Computed values

one Br atom filling a single Si vacancy 5.0 Å beneath the Si/Ti-terminated (210) facet of TiSi, unit-cell axes b < c < a by r2SCAN+rVV10 on rescaled rev-vdW-DF2 geometries (remark: the same calculation in rev-vdW-DF2 missed its lab check on pure metals) -> E_f(Br_Si) vs. HBr(g) − 0.5 H2(g) and solid Si 3.27 eV
Mn in place of one Ru atom in the top plane of the Ru(10-11) surface by BEEF-vdW on rescaled rev-vdW-DF2 geometries (remark: the same calculation in rev-vdW-DF2 missed its lab check on pure metals) -> E_sub (vs. free Mn atom and solid Ru) -3.70 eV, E_seg (vs. equivalent site 4.4 Å deep, negative when this site is preferred) -0.40 eV
one tin atom incorporated substitutionally on the silicon sublattice of TiSi2 (C54 phase) 2.8 Å below the Si/Ti-terminated (131) surface, axes chosen so that a < b < c by RPBE on rescaled rev-vdW-DF2 geometries (remark: the same calculation in rev-vdW-DF2 missed its lab check on pure metals) -> formation energy of substitutional Sn on the Si site (relative to bulk solid α-Sn and Si) 1.49 eV, E_seg (vs. equivalent site 4.6 Å deep, negative when this site is preferred) 0.06 eV